Computed values

PBEsol predicts that tungsten silicide (space group #191) has a density of states within about 0.2 eV of the Fermi level of 0.424 states/eV per atom, a mean Fermi velocity of 7.785 10⁵ m/s and an energy relative to the P6222 structure of 617.5 meV/atom.